First-principles data

According to PBEsol + transition-state theory with r²SCAN vibrations, the Si vacancy on Si/W-terminated C11b WSi2(110) (ideal cut) (remark: the same calculation in r2SCAN missed its lab check on pure metals' adatoms; this ideal face wouldn't be stable in equilibrium; may not be converged with the cell's size) has a log10 of the surface mass-transport diffusivity δD (cm³/s) at 100 °C along [-110], stoichiometric crystal of -39.7, a log10 of the surface mass-transport diffusivity δD (cm³/s) at 300 °C along [-110], stoichiometric crystal of -29.4 and a log10 of the surface mass-transport diffusivity δD (cm³/s) at 400 °C along [-110], stoichiometric crystal of -26.6.